r2SCAN+rVV10//rev-vdW-DF2 predicts that the reaction MoHCp2* → MoH(Cp)* + (Cp)* on Mo(110) (remark: this method puts whole depositions too far uphill) has a ΔE of reaction with adsorbates at infinite separation of -0.30 eV.
rev-vdW-DF2 gives the reaction CH2C(CH)CH2* + O* → CH2C(C)CH2* + OH* on Ru(0001) (remark: not checked against measurements) a ΔE of reaction with adsorbates at infinite separation of 0.40 eV.
optB88-vdW//rev-vdW-DF2 gives CH3CH2CH_ads → CH3CH2C_ads + H_ads on silicon-terminated Mo3Si(110) (remark: not checked against measurements) a ΔE of reaction with adsorbates at infinite separation of 0.31 eV.
r2SCAN+rVV10 gives the reaction C3H9Si* + H2O → C3H10OSi + H* at a full inhibitor layer of (dimethylamino)trimethylsilane (bound by SiMe3(NMe2) + H* → SiC3H9* + C2H7N; 2.5 per nm²) on amorphous HfO2 with 6.7 OH per nm² (1.19 nm² cell) (remark: this method missed its lab check on layers' densities and losses; one patch of a glass that a learned potential made) an energy of the adsorbed products relative to the separated reactants of -0.32 eV, an energy of the separated products relative to the separated reactants of 0.43 eV and a desorption energy E_des of the gas-phase product of 0.75 eV.
optB88-vdW//r2SCAN+rVV10 gives the reaction CoCp2 → C10H9Co* + H* (by C-H scission; CoCp2 = bis(cyclopentadienyl)cobalt) at a full inhibitor layer of aniline (bound by aniline → C6H6N* + ½ H2; 2.0 per nm²) on Co(0001) (clean surface) (lateral cell area: 1.47 nm²) (remark: not checked against measurements; its electronic state is in doubt; the inhibitors move aside, over an unknown barrier) an energy of the adsorbed products relative to the separated reactants of -1.37 eV.
rev-vdW-DF2//r2SCAN+rVV10 gives the etch step HBr(g) → Br (on 1 Al) + H (on 1 N) (HBr splitting its H-Br bond, starting over Al and N) on bare AlN(10-10) (0.93 nm² cell) (remark: not checked against measurements) a product energy minus the sum of the isolated reactant energies of -3.29 eV.
HSE06-D3(BJ)//r2SCAN+rVV10 gives the reaction O-H* + Hf(OiPr)4 → O-Hf(OiPr)3* + iPrOH (Hf(OiPr)4 = tetraisopropoxohafnium) on a-Al2O3 with a surface OH coverage of 7.2 per nm² (lateral cell area: 2.22 nm²) (remark: not checked against measurements; one patch of a glass that a learned potential made; the slab has a lower form) an energy of the adsorbed products relative to the separated reactants of -2.91 eV, an energy of the separated products relative to the separated reactants of -2.20 eV and a desorption energy E_des of the gas-phase product of 0.71 eV.
r2SCAN+rVV10 predicts that the reaction C2H5* → H* + C2H4(g) (β-hydride elimination; the group's β H atom goes to the Si atom that bore the alkyl) at two bonded surface atoms (Si-C2H5 and C-H) on otherwise H-covered 4H-SiC(11-20) (1.07 nm² cell) (remark: not checked against measurements) has an energy change of reaction, final state = separated products of 1.52 eV, a reaction energy to the adsorbed products, before desorption of 1.33 eV and a desorption energy E_des (gaseous product) of 0.20 eV.
HSE06-D3(BJ)//r2SCAN+rVV10 gives the reaction N-H* + SiPh(OMe)3 → N-SiPh(OMe)2* + MeOH (SiPh(OMe)3 = trimethoxy(phenyl)silane) on NH2/NH-terminated amorphous Si3N4 (4.3 NH2/nm², 4.3 NH/nm²) (lateral cell area: 1.16 nm²) (remark: not checked against measurements; its edge-sharing tetrahedra may be unusually reactive; one patch of a glass that a learned potential made; the slab has a lower form) an energy of the adsorbed products relative to the separated reactants of -0.81 eV, an energy of the separated products relative to the separated reactants of -0.62 eV and a desorption energy E_des of the gas-phase product of 0.19 eV.
optB88-vdW//rev-vdW-DF2 gives the reaction OC(O)C(O)O* → OC(O)CO* + O* on Cu(111) (remark: not checked against measurements) a ΔE of reaction with adsorbates at infinite separation of 0.93 eV.
rev-vdW-DF2//r2SCAN+rVV10 gives the reaction [C2H3O2]* + Ru(tmm)(CO)3 → [C2H3O2]Ru(tmm)(CO)2* + CO (Ru(tmm)(CO)3 = tricarbonyl(trimethylenemethane)ruthenium) at a full inhibitor layer of acetic acid (bound by AcOH + OH* → C2H3O2* + H2O; 5.6 per nm²) on Cu2O(100) with 5.6×10¹⁴ cm⁻² bridging OH (copper native oxide model) (lateral cell area: 1.43 nm²) (remark: not checked against measurements; the separated products may be too high) an energy of the separated products relative to the separated reactants of 1.16 eV.
optB88-vdW//rev-vdW-DF2 gives the reaction SiClF3* → SiClF2* + F* on Si-terminated hexagonal MoSi2(10-11) (remark: not checked against measurements) a ΔE of reaction with adsorbates at infinite separation of -0.26 eV.
rev-vdW-DF2//r2SCAN+rVV10 gives the reaction Hf(MeCp)2Me(OMe) → Hf(MeCp)2(OMe)* + Me* (Hf(MeCp)2Me(OMe) = methoxo(methyl)bis(methylcyclopentadienyl)hafnium) at a full inhibitor layer of acetylacetone (enol) (bound by Hacac → C5H7O2* + ½ H2; 2.7 per nm²), less one molecule per cell, on W(110) (clean surface) (lateral cell area: 1.48 nm²) (remark: not checked against measurements) an energy of the adsorbed products relative to the separated reactants of -0.13 eV.
rev-vdW-DF2//r2SCAN+rVV10 predicts that the etch step (*O)3Zr(OH) + HCl(g) → (*O)3ZrCl + H2O(g) (HCl replacing OH; Zr in place of the reacting Si atom) on α-cristobalite SiO2(101) with 4.9 single silanols per nm² (1.63 nm² cell) (remark: not checked against measurements) has an energy of the separated products relative to the separated reactants of -0.35 eV, a reaction energy from separated reactants to adsorbed products of -0.92 eV and a desorption energy E_des of the volatile product of 0.57 eV.
r2SCAN+rVV10//rev-vdW-DF2 predicts that the H-transfer step from adsorbed CH3NC to the Ir(111) surface, CH3NC* → CH2NC* + H* (remark: not checked against measurements) has a ΔE of reaction with adsorbates at infinite separation of 0.13 eV.
r2SCAN+rVV10//rev-vdW-DF2 gives the elementary step CH2NH2* → CH2NH* + H* at the Hf/N-terminated (100) surface of HfN (remark: not checked against measurements; the program warned about an electronic state) a ΔE of reaction with adsorbates at infinite separation of -0.33 eV.
r2SCAN+rVV10 gives the reaction Cl* + H* → HCl(g) (recombinative desorption; both atoms leave one Si atom) with both atoms from the first of two neighbouring top atoms that aren't dimerised (SiH-Cl and SiH-H) on otherwise H-covered 2×1 Si(001) under an in-plane strain of −3.0% (2.22 nm² slab cell) (remark: not checked against measurements) an energy change of reaction, final state = separated products of 2.35 eV, a reaction energy to the adsorbed products, before desorption of 2.07 eV and a desorption energy E_des (gaseous product) of 0.28 eV.
r2SCAN+rVV10//rev-vdW-DF2 predicts that the reaction CH3N(C)CH3* → CH3N(C)CH2* + H* on Rh(111) (remark: not checked against measurements; the slab's lower magnetic state isn't used) has a ΔE of reaction with adsorbates at infinite separation of 0.22 eV.
r2SCAN+rVV10 gives the etch step *PtCl3 + *Cl → PtCl4(g) (the Pt is an adatom, and takes Cl from the terrace) on Pt(111) with 3.7 Cl per nm² on its terrace (1.07 nm² cell) (remark: not checked against measurements; its electronic state is in doubt) a reaction energy to the adsorbed products, before desorption of 0.09 eV and a ΔEr to the lowest-energy adsorbed product found of -0.14 eV.
optB88-vdW//rev-vdW-DF2 predicts that the ligand dissociation step AlH(acac)(ad) → AlH(ad) + acac(ad) on the Al/Co-terminated (110) face of CoAl (acac: acetylacetonate) (remark: this method puts whole depositions too far uphill) has a ΔE of reaction with adsorbates at infinite separation of 1.16 eV.
rev-vdW-DF2 predicts that the reaction acac* + HI* → Hacac* + I* on Ni(111) (Hacac: acetylacetone (enol), acac: acetylacetonate) (remark: not checked against measurements) has a ΔE of reaction with adsorbates at infinite separation of -1.53 eV.
r2SCAN+rVV10//rev-vdW-DF2 gives the surface step cyclo[C(CH2CH3)CH2CH2CH2CH]* → cyclo[C(CH2CH3)CH2CH2CHCH]* + H* on the Ru/Si-terminated CsCl-type RuSi(110) surface (remark: not checked against measurements) a ΔE of reaction with adsorbates at infinite separation of 0.31 eV.
optB88-vdW//rev-vdW-DF2 predicts that the reaction Ti(N(CH3)2)Cl2* → TiCl2* + N(CH3)2* on Al-terminated γ-TiAl(110) (remark: this method puts whole depositions too far uphill) has a ΔE of reaction with adsorbates at infinite separation of 0.32 eV.
optB88-vdW//rev-vdW-DF2 predicts that CoCl* -> Co* + Cl* on Co/Si-terminated CoSi (100) (remark: this method puts whole depositions too far uphill) has a ΔE of reaction with adsorbates at infinite separation of 0.78 eV.